DFT results

Formula  Space group  Case  Theory  Remark  Result
TiNbAlN  P$\bar{6}$m2, no. 187  neutral titanium vacancy, 32-atom cell  DFT-LDA  -  density of states within about 0.4 eV of the Fermi level 0.461 states/eV per atom
Ru$_{2}$NiAl$_{2}$  I4mm, no. 107  neutral aluminum vacancy (8-fold site), 25-atom cell  GGA-PBEsol  -  density of states within about 0.4 eV of the Fermi level 1.088 states/eV per atom
RhNiP  P4/nmm, no. 129  -  GGA-PBEsol  -  density of states within about 0.4 eV of the Fermi level 0.209 states/eV per atom
ordered In$_{0.75}$Al$_{0.25}$As$_{0.5}$Sb$_{0.5}$  P1, no. 1  neutral aluminum vacancy, 32-atom cell, from the pure elements  PET-OMat-S (machine-learned potential)  -  formation energy 2.59 eV
MgYCo$_{4}$  F$\bar{4}$3m, no. 216  -  r2SCAN-L  -  net magnetic moment 0.80 μB per atom
Co4NiPt4Cu  Cm  -  r²SCAN  -  net magnetic moment 1.01 μB per atom
Cs$_{2}$PdAuO$_{4}$  Amm2, no. 38  (0 1 0) surface, 10.4 Å film  r²SCAN  -  mean distance to the nearest neighbour 2.218 Å; distance between the film's outermost nuclei 7.917 Å; shortest distance between two atoms 1.974 Å
La$_{2}$BiTe  I4$_{1}$/amd, no. 141  -  optPBE-vdW  -  density of states within about 0.2 eV of the Fermi level 0.571 states/eV per atom
A15 Nb$_{3}$Te  -  rhenium-on-niobium substitution, 1 in 24  GGA-PBEsol  -  density of states within about 0.4 eV of the Fermi level 0.544 states/eV per atom
Rb$_{2}$Cd$_{2}$OSe$_{2}$  C2/m, no. 12  neutral rubidium vacancy, 28-atom cell  HSE  -  theoretical widest gap near the Fermi level 2.400 eV; theoretical gap between filled and empty levels 0.000 eV
MnNiFe$_{6}$Co$_{6}$  Amm2, no. 38  -  MACE-MPA-0 (machine-learned potential)  -  formation energy 0.01 eV per atom
orthorhombic Cu2GeSe3  Imm2  Mo substituting for Cu, 10% Mo  GGA-PBEsol  -  density of states within about 0.4 eV of the Fermi level 0.272 states/eV per atom
fluorite-type CoSi2  Fm-3m  In substituting for Co, 1 in 16  BEEF-vdW  -  density of states within about 0.4 eV of the Fermi level 0.336 states/eV per atom
NiS6F2  C2/m  O substituting for F, 1 in 8  HSE  -  theoretical widest gap near the Fermi level 2.292 eV; theoretical gap between filled and empty levels 2.292 eV; net spin moment of the cell 1 μB; largest spin moment on one atom 0.554 μB
YScO$_{2}$  R$\bar{3}$m, no. 166  neutral native oxygen interstitial, 28-atom cell  MS-B86bl  doubtful  net spin moment of the cell 0.106 μB; largest spin moment on one atom 0.018 μB
AuAg$_{3}$In  R3m, no. 160  (11$\bar{2}$0) surface, 8.9 Å film  DFT-LDA  -  density of states within about 0.2 eV of the Fermi level 0.389 states/eV per atom
C40 niobium digermanide  -  (0001) surface, 6.8 Å film  HSE12  -  density of states within about 0.2 eV of the Fermi level 0.579 states/eV per atom
ordered Si$_{0.5}$Ge$_{0.25}$Sn$_{0.25}$  I2$_{1}$2$_{1}$2$_{1}$, no. 24  -  GGA-PBEsol  -  lattice constant a 5.746 Å; lattice constant b 5.746 Å; lattice constant c 11.59 Å
Pd$_{2}$Au$_{2}$AgCu$_{2}$  C2/m, no. 12  (0 0 1) surface, 5.9 Å film  optB88-vdW  -  work function 5.03 eV
GaAl$_{2}$As$_{2}$Sb  P1, no. 1  neutral gallium-on-arsenic antisite (site 2 of 4), 48-atom cell  GGA-PBEsol  doubtful  net spin moment of the cell 0.500 μB; largest spin moment on one atom 0.064 μB
Mn$_{4}$Al$_{3}$  -  (001) film, about 10 Å thick ({100} on the underlying cubic axes), with Ga for the outermost Al  DFT-LDA  -  net magnetic moment 0.00 μB per atom
UCu$_{2}$As$_{2}$  P$\bar{3}$m1, no. 164  silver-on-copper substitution, 1 in 12  SevenNet-0 (machine-learned potential)  -  substitution energy 0.42 eV
ordered Sr$_{0.75}$Ca$_{0.25}$O  Pm$\bar{3}$m, no. 221  nitrogen-on-oxygen substitution (next to 6 Sr), 1 in 16  r²SCAN  -  lattice constant a 5.093 Å; mean distance from the doped site to its 6 nearest neighbours 2.577 Å; change in volume per atom 0.689 %
Ra$_{2}$ScSbO$_{6}$  Fm$\bar{3}$m, no. 225  -  revTPSS  doubtful  hole mass (harmonic mean over directions) 1.293 m_e